First-principles data

crystal; space group; theory; B_0 [GPa]
Y5Mo2O12; C2/m; r²SCAN; 171